Calculated properties

alpha-Al2O3, Cl-for-O substitution adjacent to the Al vacancy (Cl_O–V_Al), charge -1, spin 1/2, about C1 symmetry, nucleus: Al with 6 O at 1.85 to 1.97 Å, 3.01 Å from the atom with the most spin / hybrid DFT (HSE06) (remark: the isotropic part lacks core polarization) / isotropic hyperfine parameter a for ²⁷Al -2.57 MHz / axial hyperfine coupling constant b of ²⁷Al with A∥ = a + 2b 0.67 MHz